Calculations on TiReS₄ (P6̄m2, No. 187) (1.5 GPa) with rev-vdW-DF2 yield a mean atomic volume of 17.7 Å^3/atom.

With DFT (PBE), we obtain for dihafnium sulfide (P6₃/mmc, No. 194) ((112̄0)-plane biaxial strain: +1.5%) a calculated energy band gap of 0.00 eV.